First-principles data

Compound & Symmetry & Theory & Result \\
\hline
GdPd$_{2}$Al$_{3}$ & P6/mmm, #191 & PBE & magnetic moment 0.0 μB/atom \\
MgP$_{2}$ & Pna2$_{1}$, #33 & derived from the RPA on formation and cohesion (on PBEsol's orbitals) & formation energy per P atom by the RPA -0.69 eV \\
Na$_{3}$Mg$_{2}$PBr$_{4}$ & R$\bar{3}$m, #166 & r²SCAN+rVV10 & magnetic moment 0.0 μB/atom \\
CaSiP2 & I-42d & HSE06 & formation energy -0.7 eV/atom \\